- orthorhombic BaSi₂ in #62, holes: HSE06 + SOC thermopower S with 1e+18 carriers/cm³ at room temperature 476 uV/K, thermopower S with 1e+19 carriers/cm³ at room temperature 281 uV/K, thermopower S with 1e+20 carriers/cm³ at room temperature 117 uV/K, thermopower S with 1e+21 carriers/cm³ at room temperature 48 uV/K
- trigonal ordered Cd₀.₅Zn₀.₅Se₀.₅S₀.₅ in #156, holes: r2SCAN + SOC thermopower S with 1e+18 carriers/cm³ at room temperature 473 uV/K, thermopower S with 1e+19 carriers/cm³ at room temperature 285 uV/K, thermopower S with 1e+20 carriers/cm³ at room temperature 144 uV/K, thermopower S with 1e+21 carriers/cm³ at room temperature 53 uV/K